## cubic hafnium(IV) carbide (Fm-3m, no. 225), solute Ni atoms, element-rich limits at μ_i = μ_i(pure element) or where a vacancy formation energy reaches zero, other compounds neglected
optB86b-vdW on r²SCAN geometries results
remark: the same calculation in r2SCAN missed its lab check; this route is in doubt
equilibrium activation energy Q for diffusion via Hf vacancies in the Hf-rich limit, measured from its lowest-energy site: 14.06 eV
C-rich equilibrium activation enthalpy of diffusion via V_Hf, with its most stable site as the zero of energy: 9.81 eV